Calculated properties

Compound & Symmetry & Case & Method & Remark & Result \\
\hline
Langmuir–Hinshelwood step H* + Ru(CH$_{3}$CH(CH$_{2}$)CH$_{3}$)Cl(CO)$_{3}$* → CH$_{3}$CH(CH$_{3}$)CH$_{3}$* + RuCl(CO)$_{3}$* on RuAl(110) (Al/Ru-terminated) & - & - & rev-vdW-DF2 & this method puts whole depositions too far uphill; a ligand is bound by another atom than usual & reaction energy (each species adsorbed separately) -0.18 eV \\
Pca2_1 ZrO$_{2}$ (010) slab in vacuum (6 cation layers) & - & top and bottom surfaces each with 1 adsorbed HF per 27 Å² cell, polar direction c & HSE06 on r2SCAN+rVV10 geometries & not checked against measurements; the bare film is only metastable; sensitive to the arrangement of H & change in ionisation energy from the bare film (from the bulk band edge, mean of both faces) 0.61 eV \\
hydrogen-terminated silicon (100)-(2×1) with singly capped dimer atoms and 3.4 × 10¹⁴ cm⁻² of iodine in place of hydrogen & - & recoil ejection of SiI from the surface, surface-normal impulse toward the vacuum on all of SiI, linked to the slab by 3 Si–Si bonds, its Si located 2.27 Å below the uppermost atom, 1.18 nm² cell at 0 K & PBEsol on r2SCAN geometries & the same calculation in r2SCAN missed its lab check on differences between elements' cohesive energies & frozen-atom removal energy (to take neutral SiI far away with every atom frozen) 6.43 eV \\
F-decorated O vacancy near the interface of amorphous Al$_{2}$O$_{3}$ on amorphous SiO$_{2}$ & - & distance from interface 2 into the amorphous Al$_{2}$O$_{3}$: 0.5 Å & HISS & one site in one model; a metastable level in HSE06; the same calculation in HSE06 missed its lab check & transition level above valence band of amorphous Al2O3 (+1/0) 6.10 eV; transition level above valence band of amorphous Al2O3 (0/-1) 4.73 eV \\
gas-phase dissociative ionization e⁻ + ScCl2(OSiMe3) → ScCl(OSiMe3) + Cl⁺ + 2 e⁻ & - & - & CCSD(T)//ωB97X-D3(BJ) & not checked against measurements & thermochemical threshold energy at 0 K 18.23 eV \\
ordered In$_{0.25}$Al$_{0.75}$As & No. 215 & Cd$_{\mathrm{Al}}$ defect, chemically ordered alloy & DD-RSH-CAM & - & distance from the Cd atom to its nearest neighbour, As (charge 0) 2.60 Å; displacement of the Cd atom from the lattice site (charge 0) 0.07 Å \\
the gas-phase protolysis Cu(iPr-amd) + HCOOH → Cu(HCOO) + HiPr-amd & - & HiPr-amd: N,N'-diisopropylacetamidine, iPr-amd: N,N'-diisopropylacetamidinate & ωB97X-D3(BJ) & - & reaction entropy at 298 K and 1 bar 9.9 J/(mol K) \\
(111)-oriented Cu$_{3}$Au surface & No. 221 & L1₂, relaxed 1×1 slab of 17.2 Å, cleaved across planes 2.16 Å apart, symmetric mixed Cu-Au terminations, Cu 2.21 Å deep relative to the topmost atom & r²SCAN & - & outward displacement from the bulk site 0.00 Å; lateral displacement from the bulk site 0.00 Å; Bader charge 0.21 e; shortest Cu-Cu distance 2.583 Å \\
hydroxylated HfO$_{2}$(-111) in the monoclinic phase, with terminal OH at 2.3 per nm², bridging OH at 2.3 per nm² and H$_{2}$O at 2.3 per nm² & - & etch step *Hf + *OH + HF(g) + NH3(g) → *Hf-F + H2O(g) + NH3(g) (HF turning OH into H2O, with NH3 as the proton's relay), 1.31 nm² surface cell & HSE06-D3(BJ)//r2SCAN+rVV10 & not checked against measurements; a higher saddle may lie on the way; the saddle covers only a later part of the step & activation barrier (from the adsorbed state) 0.13 eV \\
ordered Mg$_{0.75}$Cd$_{0.25}$Te & No. 215 & Ti$_{\mathrm{i}}$ defect, ordered alloy, under the most favorable growth conditions for the defect, Δμ_Ti = -0.69 eV relative to the elemental phase & r2SCAN+rVV10 with HSE06 band edges & a lower state may be missing; an unsure finite-size correction; not checked against measurements & formation energy with Fermi level at valence band top (charge +3) -1.00 eV \\
zinc blende AlAs & No. 216 & P$_{\mathrm{i}}$ defect & r2SCAN with HSE06 band edges & a lower state may be missing; the guest may have taken a host atom's site; a charge may not be stable; an unsure finite-size correction; may be too deep & transition level above valence band (+3/+1) 0.12 eV; transition level below conduction band (+3/+1) 1.97 eV \\
bare, distorted (100) surface of cubic TaN & - & C atom (bonded to H and 2 C, and to Ta of the surface; C-C 1.47 to 1.57 Å, C-surface Ta 2.28 Å) of intact adsorbed MgCp2, coverage = 0.65/nm2 & PBEsol ΔSCF on r2SCAN+rVV10 geometries & its lab check passed, but had no case like this; the thin slab distorts; the surface is metastable, as it has a lower form; partly dissociated, with a bond stretched by over 18%; the slab is probably too thin, so it may be 0.4 eV off & core-level C 1s binding energy (from the Fermi level, calibrated to one measured line) 284.07 eV \\
near-interfacial O_i defect in an a-HfO$_{2}$/a-InGa$_{3}$Zn$_{2}$O$_{8}$ stack & - & 3.4 Å from interface 2 in a-HfO$_{2}$, coordinated by 2 Hf and 1 O in the +2 charge state and by 3 Hf in the -2 charge state & HSE06 & one site in one model; a metastable level; the defect moves or rebonds away from this site; its depth differs with its charge; this method missed its lab check; includes rebonding & mass-weighted displacement ΔQ between the charge states (0/-1) 22.4 amu^½ Å \\
α-cristobalite SiO$_{2}$(101) with a single-silanol density of 4.9 nm⁻² & - & band of the Si-O stretch of OH bonded to Si (mixed with the motion of the slab's own bonds; bend of OH bonded to Si; 7 modes per cell) at the reacting site before the step Hf-O-H* + HfCl4 → Hf-O-HfCl3* + HCl (earlier: HfCl4 binds at O-H and loses Cl as HCl, then H2O replaces the grafted group's Cl with OH, releasing HCl (three times)), cell area 1.6 nm² & PBEsol & such values missed their lab check in r2SCAN+rVV10 & harmonic wavenumber (intensity-weighted mean) 926 cm-1 \\
Al(CH$_{3}$)$_{3}$ on Al$_{3}$Ti(110) with Al termination and an F precoverage of 15.0 per nm² & - & surface cell area 1.4 nm² & rev-vdW-DF2 & the surface itself rearranges; the layer has a lower arrangement that the search missed; may include a further rebuilding of the surface & net Bader charge on the adsorbate 0.07 e; work function change on adsorption 0.89 eV; highest harmonic wavenumber of the adsorbate 2992 cm-1 \\
C$_{2}$H$_{4}$* on Al-terminated Ni$_{2}$Al$_{3}$(10-11) & - & - & rev-vdW-DF2 & - & zero-point energy change on adsorption 0.02 eV; net Bader charge on the adsorbate -1.34 e; work function change on adsorption (one adsorbate per 1.21 nm²) 0.18 eV; highest harmonic wavenumber of the adsorbate 2954 cm-1 \\
gaseous InH(OH) & - & name: hydrido(hydroxo)indium & binary-encounter-Bethe (BEB) theory on G0W0 levels//ωB97X-D3(BJ) & not checked against measurements & total electron-impact ionization cross section at 10 eV 0.238 Å²; total electron-impact ionization cross section at 12 eV 0.619 Å²; total electron-impact ionization cross section at 15 eV 1.52 Å²; total electron-impact ionization cross section at 20 eV 2.93 Å²; total electron-impact ionization cross section at 30 eV 4.80 Å²; total electron-impact ionization cross section at 50 eV 6.59 Å² \\
gas-phase SiH$_{2}$I$_{2}$ + NH$_{2}$ abstraction product complex before separation into SiHI$_{2}$ and NH$_{3}$ & - & multiplicity: doublet & PW6B95-D3(BJ)//ωB97X-D3(BJ) & not checked against measurements & enthalpy at 298 K relative to the separated reactants -118.5 kJ/mol \\
NbSi$_{2}$ & No. 180 & C bound to the Si vacancy, C in 3-fold Si coordination & r²SCAN & - & Bader charge of C -2.39 e; Bader volume of C 14.8 Å³ \\
aqueous cleavage of the Si-N bond of SiCl(OH)2-NHSiH3 (a cluster model of nitride with leftover Cl) by HO2⁻ (keeping its O-O bond) & - & extra explicit waters: 3, etchant: 1 M, mechanism: associative & DLPNO-CCSD(T)/CBS//B3LYP-D4 plus ωB97M-V/SMD solvation & this method missed its lab check & Gibbs energy of the reactant complex relative to the separated reactants (25 °C) -26.3 kJ/mol; Gibbs energy of the first transition state relative to the separated reactants (Si-O forms, 25 °C) 20.4 kJ/mol; Gibbs energy of the first intermediate relative to the separated reactants (adduct, 25 °C) -33.9 kJ/mol; Gibbs energy of the second transition state relative to the separated reactants (H transfer, 25 °C) 32.0 kJ/mol; Gibbs energy of the second intermediate relative to the separated reactants (adduct, 25 °C) 1.4 kJ/mol; Gibbs energy of the third transition state relative to the separated reactants (H transfer, 25 °C) 25.1 kJ/mol \\
homogeneous gas-phase protolytic reaction between Si(OCH$_{3}$)$_{4}$ and PH$_{3}$ producing CH$_{3}$OSi(OCH$_{3}$)(PH$_{2}$)OCH$_{3}$ and CH$_{3}$OH & - & - & ωB97X-D3(BJ) & - & activation entropy at 298 K and 1 bar (from separated reactants, singlet path) -160.4 J/(mol K); zero-point contribution to the activation enthalpy (from separated reactants, singlet path) 5.4 kJ/mol \\
SiH3 adsorbed on Si-terminated IrSi(011) (axes b < a < c) precovered with 4.4 PF3 per nm² & - & surface cell area 1.57 nm² & rev-vdW-DF2 & an adsorbed state may be short-lived & shortest bond from adsorbate Si to surface Ir 2.39 Å; shortest bond from adsorbate H to surface Ir 1.72 Å; longest Si-H bond length within the adsorbate 1.77 Å \\
hydroxyl-terminated bixbyite In$_{2}$O$_{3}$(111) with 3.4 bridging OH groups per square nanometer & - & O atom (in C2H6InO3; bonded to 2 O) of the adsorbed product of the step O-InMe2* + O3 → O-InMe(CH2-OOOH)* (earlier: InMe3 binds at O-H and loses Me as CH4), coverage = 0.56/nm2 & r2SCAN ΔSCF on r2SCAN+rVV10 geometries & not checked against measurements; the product may have lower forms & initial-state part of the O 1s shift (relative to O bonded to 2 O in gaseous O3) -4.82 eV \\
amorphous indium zinc oxide with an atomic In:Zn ratio of 1:5 & - & O atom (bonded to 4 Zn; 3.81 Å from the defect) at interstitial H (charge -1; as a hydroxyl; nearest metals Zn at 2.3 Å, Zn at 2.3 Å, Zn at 2.6 Å, In at 2.6 Å and In at 2.6 Å) & HSE06 on r2SCAN geometries & such values missed their lab check; a learned potential made the glass; metals trap two of the electrons, and in HSE06 such forms are almost never as stable as charge +1; the sign means little, as η is near 1 & quadrupole coupling C_Q of ¹⁷O -2.21 MHz \\
Ir-site Ni at the [1-10] symmetric tilt Σ3 (111) grain boundary in CsCl-type IrAl & - & on the Ir site under the strongest compression, 1 solute/0.62 nm² & r²SCAN & not checked against measurements & segregation energy from a substitutional site in bulk IrAl (negative if bound) 0.19 eV \\
clean Co(0001) surface & - & Al atom (bonded to 3 Cl, and to Co of the surface) of intact adsorbed AlCl3, coverage = 1.19/nm2 & r2SCAN ΔSCF on r2SCAN+rVV10 geometries & not checked against measurements; at best metastable, as a reacted form is lower & core-level Al 2p3/2 binding-energy shift (relative to Al bonded to 3 Cl in gaseous AlCl3, after adding the adsorbate-free surface's work function) -3.81 eV; initial-state part of the Al 2p3/2 shift (relative to Al bonded to 3 Cl in gaseous AlCl3, after adding the adsorbate-free surface's work function) -0.77 eV; final-state (screening) part of the Al 2p3/2 shift (relative to Al bonded to 3 Cl in gaseous AlCl3, after adding the adsorbate-free surface's work function) -3.04 eV \\
hydroxylated α-Al$_{2}$O$_{3}$(0001) termination with 15.3 μ-OH/nm² & - & F atom (bonded to Nb; accepting an H bond from O; one of 5 alike) of intact adsorbed NbF5, coverage = 0.73/nm2 & r2SCAN ΔSCF on r2SCAN+rVV10 geometries & not checked against measurements; a bond of the surface opens & initial-state part of the F 1s shift (relative to F bonded to Nb in gaseous NbF5, a mean over 5 such atoms) -1.76 eV \\
free-standing ZrO$_{2}$ slab (parent phase: tetragonal P42/nmc, orientation: (101), cation layers: 6) & - & indexed on a 3.6 × 3.6 × 5.2 Å cell, with 2 H2O taken up on each face, doped with 2 Al for Zr and 1 O vacancy per 45 Å² cell, dopants in the second cation layer & r2SCAN+rVV10 & not checked against measurements; includes a lasting rearrangement of the host & solution energy (taking up corundum and giving off monoclinic ZrO2) 0.877 eV per Al \\
wurtzite GaN & P63mc & Mg on Ga's site next to Zn on Ga's site, charge -1, spin 1/2, about C1 symmetry & HSE06 & - & net spin on all the Ga atoms -0.02 electrons; net spin on all the Mg atoms 0.01 electrons; net spin on all the N atoms 0.96 electrons; net spin on all the Zn atoms 0.04 electrons \\
P_Si + H near the 4H-SiC/SiO$_{2}$ interface (polar faces) & - & at a depth of 0.8 Å in 4H-SiC, measured from interface 1 between its Si face (0001) and SiO$_{2}$ & HSE06 & one site in one model; not checked against measurements & binding energy (positive if bound) relative to interstitial H 7.0 Å into the 4H-SiC (Fermi level at the VBM of 4H-SiC) 1.61 eV; binding energy (positive if bound) relative to interstitial H 7.0 Å into the 4H-SiC (Fermi level at mid-gap of 4H-SiC) 2.24 eV \\
tetragonal SrTiO$_{3}$ & No. 140 & Na$_{\mathrm{Sr}}$-Sc$_{\mathrm{Ti}}$, charge -1, spin 1/2, about C1 symmetry, nucleus: O with 2 Ti at 2.05 to 2.07 Å, 1 Na at 2.74 Å and 2 Sr at 2.74 to 2.81 Å, with the most spin & HSE06 & this charge is never the stable one; some of the distortion may be the host's own & isotropic ¹⁷O hyperfine coupling a -42.4 MHz; axial ¹⁷O hyperfine coupling b (A∥ = a + 2b) -109 MHz; quadrupole coupling eQVzz/h of ¹⁷O -12.5 MHz; field-gradient asymmetry η 0.23; net spin on the atom (in its Voronoi cell) 0.722 electrons; net s spin on the atom (in its PAW sphere) 0.011 electrons \\
ordered InAs$_{0.25}$P$_{0.75}$ & No. 215 & Ar$_{\mathrm{i}}$ defect, chemically ordered alloy & r2SCAN+rVV10 with HSE06 band edges & the carriers may be the host's own; a lower state may be missing; a charge may not be stable & highest stable charge 2 e; lowest stable charge 0.00 e \\